First-principles data

Compound; Case; Method; Mean length of its N–Al bonds with the surface prior to the kick [Å]; q(N) of the kicked atom (Bader partitioning, before recoil) [e]; Mean Bader charge on the bonded Al neighbors before the kick [e]
AlN(0001), with OH on three in four of the top Al atoms and H2O on the rest; recoil ejection of N from the surface, kick along the outward normal to the N atom, which has 4 N-Al bonds to the surface and lies 2.87 Å below the highest atom, 1.00 nm² cell at 0 K; r²SCAN; 1.90; -2.39; 2.41